Computed values

Calculations on amorphous Hf0.8Mg0.2O0.88N0.61 with DFT-r2SCAN (remark: a learned potential made the glass) yield an ε(0) of 23.0. Calculations on amorphous La2O3-Ta2O5-Al2O3 (35 mol% Ta2O5 and 25 mol% Al2O3, balance La2O3) with DFT-r2SCAN (remark: a learned potential made the glass) yield an ε(0) of 19.5. Calculations on amorphous B49Si18H17C16 at 2.239 g/cm³ with DFT-r2SCAN (remark: a learned potential made the glass) yield an ε(0) of 13.7. Calculations on amorphous Ga0.55In0.45O1.5 with DFT-r2SCAN (remark: a learned potential made the glass) yield an ε(0) of 13.6. With DFT-r2SCAN, we obtain for amorphous ZrO2-SiO2-La2O3 (35.7 mol% SiO2 and 8.1 mol% La2O3, balance ZrO2) (remark: a learned potential made the glass) an ε(0) of 17.1. With DFT-r2SCAN, we obtain for amorphous SiO2-P2O5-SrO-Al2O3 (15.6 mol% SrO, 8.4 mol% P2O5 and 3.4 mol% Al2O3, balance SiO2) (remark: a learned potential made the glass) an ε(0) of 5.73. Calculations on amorphous B0.53Si0.47O1.02N0.48 with DFT-r2SCAN (remark: a learned potential made the glass) yield an ε(0) of 4.35. With DFT-r2SCAN, we obtain for amorphous Zr0.1Te0.9O2 (remark: a learned potential made the glass) an ε(0) of 23.5. With DFT-r2SCAN, we obtain for amorphous Se43As40Te17 (remark: a learned potential made the glass) an ε(0) of 13.7. Calculations on amorphous As26Ge9Te65 with DFT-r2SCAN (remark: a learned potential made the glass) yield an ε(0) of 29.6. With DFT-r2SCAN, we obtain for amorphous HfO2-doped ZnO (23 mol% HfO2) (remark: a learned potential made the glass) an ε(0) of 15.2. With DFT-r2SCAN, we obtain for amorphous Al80La20 oxynitride with 32% N (remark: a learned potential made the glass) an ε(0) of 13.1. Calculations on amorphous Ta92Hf8 oxide with DFT-r2SCAN (remark: a learned potential made the glass) yield an ε(0) of 18.7. With DFT-r2SCAN, we obtain for amorphous HfO2-Al2O3-SiO2 (19.8 mol% Al2O3 and 14.4 mol% SiO2, balance HfO2) (remark: a learned potential made the glass) an ε(0) of 13.3. With DFT-r2SCAN, we obtain for amorphous Nb2O5-Ta2O5-ZrO2 (31.9 mol% ZrO2 and 17.6 mol% Ta2O5, balance Nb2O5) (remark: a learned potential made the glass) an ε(0) of 19.8. Calculations on amorphous Ge50S33As12Ag5 with DFT-r2SCAN (remark: a learned potential made the glass) yield an ε(0) of 20.8. Calculations on amorphous SnO2-ZnO-HfO2-Ga2O3 (25 mol% ZnO, 11.5 mol% HfO2 and 4.2 mol% Ga2O3, balance SnO2) with DFT-r2SCAN (remark: a learned potential made the glass) yield an ε(0) of 14.8. With DFT-r2SCAN, we obtain for amorphous Si0.82B0.09Sr0.09O0.59N0.85 (remark: a learned potential made the glass) an ε(0) of 7.45. Calculations on amorphous Al89La11 oxide with DFT-r2SCAN (remark: a learned potential made the glass) yield an ε(0) of 11.2. With DFT-r2SCAN, we obtain for amorphous La2O3-SiO2 (47.3 mol% SiO2, balance La2O3) (remark: a learned potential made the glass) an ε(0) of 18.6. Calculations on amorphous MgO-Y2O3-HfO2 (21.2 mol% Y2O3 and 18.2 mol% HfO2, balance MgO) with DFT-r2SCAN (remark: a learned potential made the glass) yield an ε(0) of 15.7. Calculations on amorphous Y2O3-TiO2 (38.7 mol% TiO2, balance Y2O3) with DFT-r2SCAN (remark: a learned potential made the glass) yield an ε(0) of 20.6. With DFT-r2SCAN, we obtain for amorphous Sc2O3-doped HfO2 (14.3 mol% Sc2O3) (remark: a learned potential made the glass) an ε(0) of 18.9. With DFT-r2SCAN, we obtain for amorphous Al2O3-HfO2-BaO (19 mol% HfO2 and 8.6 mol% BaO, balance Al2O3) (remark: a learned potential made the glass) an ε(0) of 9.93.